pristine monoclinic HfO2(-111), surface Hf atom (bonded to 6 O, and to O of the adsorbate; 1.1 Å below the adsorbate-free surface's top heavy atom) beside reacted SOCl2 (split into ClOS (on Hf and O) and Cl (on Hf)), coverage 0.76 per nm² / r²SCAN+rVV10 (remark: other products may be lower) / d_min(Hf–O): 2.05 Å / largest bonded Hf–O distance: 2.25 Å / distance from surface Hf to the bonded O atom of the adsorbate: 2.39 Å